Computed values

Crystal, Symmetry, System, Functional, Remark, Result
WMoS4, P-6m2, -, rev-vdW-DF2, -, elastic constant C44 16.20 GPa; Poisson's ratio (Hill average) 0.218
BAlSbAs, Pc, 2/2 superlattice, LDA, -, formation energy 0.17 eV per atom
KLiTaNbO6, R3, 2/2 superlattice, PBEsol, doubtful: the result may have an error that comes from the set-up or the analysis, electron effective mass 0.94 electron masses
Sc2In2AlGaN6, Cm, 1/1 superlattice, PBE, -, electron effective mass 0.24 electron masses
InGaSSe, -, "sheet, two layers, parallel, Se over a hollow", PBE+D3(BJ), -, lattice constant a 3.801 Å; mean distance to the nearest neighbour 2.513 Å; height between the outermost atoms 13.07 Å; spacing of the two layers' centres 8.028 Å
HfZrSn2S6Se2, P3m1, 2/2 superlattice, PBE+D3(BJ), -, formation energy -1.01 eV per atom
CdCl2, -, "isolated sheet, bilayer, 180° twist, Cl on top of Cd", MS2, -, electron affinity 3.99 eV
Sc2Nb2AuAg, Cm, -, SevenNet-0 (machine-learned potential), -, volume 19.5 Å³ per atom